r²SCAN+SOC gives positive charge carriers (holes) in BaAl2P2 (space group P21/c) (remark: The undoped crystal's own electrons and holes change the coefficient by 10 μV/K or more up to 10¹⁸ per cm³ at 900 K, and the second set's often at heavier doping and lower temperature too. Those values hang on the gap, and on giving electrons and holes the same relaxation time. r2SCAN usually makes a gap too narrow. HSE06 gives these bands a gap of 1.56 eV) a thermoelectric power at 900 K and a carrier density of 1e+18 cm⁻³ of 672 μV K⁻¹, a thermoelectric power at 900 K and a carrier density of 1e+19 cm⁻³ of 497 μV K⁻¹, a thermoelectric power at 900 K and a carrier density of 1e+20 cm⁻³ of 300 μV K⁻¹ and a thermoelectric power at 900 K and a carrier density of 1e+21 cm⁻³ of 112 μV K⁻¹.

r²SCAN predicts that arsenopyrite-type RuSbS has a S a-axis RMS displacement at 298 K of 0.061 Å, a b-axis RMS displacement of S at 298 K of 0.061 Å and a u_rms,∥c(S, 298 K) of 0.061 Å.

r²SCAN+U gives SrLaMnTaO6 (space group Pc) an E above hull of 0.0 meV per atom, a crystal density of 6.99 g cm⁻³ and a DFT+SOC formation energy of -3.269 eV atom⁻¹.

PBEsol+U gives Li8IrO6 (space group R-3) a highest LO frequency of the IR-active modes of 734 cm⁻¹.